DFT results

compound  space group  functional  result
HgPb3S3Se  Pm, monoclinic  PET-OMat-S+D3(BJ) (machine-learned potential)  volume 31.4 Å³/atom
In2AgNi  C2/m, monoclinic  DFT (PBE)  density of states within about 0.4 eV of the Fermi level 0.398 states/eV per atom